{"formula": "Zr", "sg": "No. 194", "case": "1/3[1̄21̄0](101̄1) slip", "xc": "r2SCAN meta-GGA", "modulus of the Burgers vector for this slip [Å]": 3.245}